Calculated properties

- Ag(001)/graphite-structured C(0001): r2SCAN+rVV10 (remark: this method failed its lab check) W$_{sep}$ 0.51 J/m2, adhesion energy W$_{ad}$ (capped at twice the metal's surface energy) 0.51 J/m2 [lab value: Ag on C (diamond): work of adhesion 0.45 J/m² (1273 K, liquid metal, contact angle)]
- tetragonal TiGa$_3$(001)/tetragonal TaP(001) stack: r2SCAN+rVV10 (remark: the work of separation and contact potential missed their lab checks) W$_{sep}$ 2.63 J/m2, junction contact potential -0.04 eV
- cubic Pb(111)/cubic PdSb$_2$(111) stack: r2SCAN+rVV10 W$_{sep}$ 1.09 J/m2, junction contact potential -0.82 eV
- P-43m Cu3TaTe4(100) on Pnma BiCuS2(001): r2SCAN+rVV10 W$_{sep}$ 0.35 J/m2
- trigonal CaZn$_2$P$_2$(0001)/cubic Si(111) stack: r2SCAN+rVV10 W$_{sep}$ 1.45 J/m2, dipole potential step across the interface -0.58 eV
- trigonal SiO$_2$(01$\bar{1}$1)/cubic SrTe(100) stack: r2SCAN+rVV10 W$_{sep}$ 0.52 J/m2, dipole potential step across the interface 0.62 eV
- hexagonal Si$_3$N$_4$(0001)/hexagonal ZnS(0001)A [4H polytype] stack: r2SCAN+rVV10 W$_{sep}$ 1.84 J/m2, minimum distance across the interface d$_{min}$ 1.92 Å, dipole potential step across the interface 1.89 eV
- Cm B4C(010) on P63/mmc BaAgSb(10-12): r2SCAN+rVV10 W$_{sep}$ 1.54 J/m2, dipole potential step across the interface 1.34 eV
- hexagonal MoS$_2$(0001)/hexagonal CaAgAs(10$\bar{1}$0) stack: r2SCAN+rVV10 W$_{sep}$ 0.65 J/m2, minimum distance across the interface d$_{min}$ 2.92 Å
- hexagonal Pd$_2$Si(10$\bar{1}$0)/orthorhombic SrSi$_6$N$_8$(100) stack: r2SCAN+rVV10 (remark: this method failed a lab check: work of separation) W$_{sep}$ 2.08 J/m2
- cubic Cu$_3$TaTe$_4$(110)/cubic InAs(110) stack: r2SCAN+rVV10 W$_{sep}$ 0.52 J/m2, dipole potential step across the interface 0.80 eV
- rhombohedral Pt$_3$Te$_4$(0001)/hexagonal Zr$_5$Al$_3$C(0001) stack: r2SCAN+rVV10 W$_{sep}$ 1.78 J/m2, junction contact potential 1.62 eV
- hexagonal Sr$_3$GaN$_3$(0001)/hexagonal ZnS(0001)A [4H polytype] stack: r2SCAN+rVV10 W$_{sep}$ 1.35 J/m2, minimum distance across the interface d$_{min}$ 2.12 Å, dipole potential step across the interface -2.34 eV
- R-3 MgPSe3(0001) on 6H SiC(0001)B: r2SCAN+rVV10 W$_{sep}$ 0.49 J/m2, minimum distance across the interface d$_{min}$ 2.52 Å, dipole potential step across the interface -0.92 eV
- orthorhombic SiSe$_2$(110)/cubic Cu$_3$TaSe$_4$(100) stack: r2SCAN+rVV10 W$_{sep}$ 0.20 J/m2, dipole potential step across the interface -1.41 eV
- I41/a BaAu2O4(112) on Fm-3m CaF2(110): r2SCAN+rVV10 W$_{sep}$ 0.64 J/m2, dipole potential step across the interface 0.97 eV
- tetragonal NbAs(001)/trigonal SrMg$_2$Bi$_2$(0001) stack: r2SCAN+rVV10 (remark: this method failed a lab check: work of separation) W$_{sep}$ 0.61 J/m2
- cubic Lu$_2$O$_3$(100)/trigonal GeO$_2$(10$\bar{1}$1) stack: r2SCAN+rVV10 W$_{sep}$ 1.71 J/m2, dipole potential step across the interface -1.85 eV
- cubic LaMg$_3$(111)/cubic HfO$_2$(111) stack: r2SCAN+rVV10 (remark: this method failed a lab check: work of separation) W$_{sep}$ 0.85 J/m2
- cubic Ni(110)/cubic Sc$_4$C$_3$(110) stack: r2SCAN+rVV10 (remark: this method failed a lab check: work of separation) W$_{sep}$ 3.49 J/m2
- cubic ScRh$_3$(100)/tetragonal NbP(001) stack: r2SCAN+rVV10 (remark: the work of separation and contact potential missed their lab checks) W$_{sep}$ 4.08 J/m2, minimum distance across the interface d$_{min}$ 2.24 Å, junction contact potential 0.38 eV
- cubic GaAs(100)/cubic GaP(100) stack, coincidence cell 2: r2SCAN+rVV10 W$_{sep}$ 2.52 J/m2, potential energy step across the interfacial dipole layer -0.12 eV
- cubic Cu$_3$TaSe$_4$(110)/cubic InSb(110) stack: r2SCAN+rVV10 W$_{sep}$ 0.45 J/m2
- hexagonal SrCuAs(10$\bar{1}$0)/orthorhombic BaAu$_2$P$_4$(001) stack: r2SCAN+rVV10 W$_{sep}$ 1.20 J/m2, dipole potential step across the interface -0.78 eV